Compound & System & Theory & Remark & Reaction energy per molecule (from the uncoated surface and the gas, negative if favourable) [eV] \\
\hline
clean copper (111) surface & ordered monolayer of the thiol C11H25NS (R-SH → RS* + ½ H2, R = 11-aminoundecyl), 5.21 molecules per nm², 2 per cell & optB88-vdW on rev-vdW-DF2 geometries & not checked against measurements; without the metal adatoms that real thiolates bind & -2.45 \\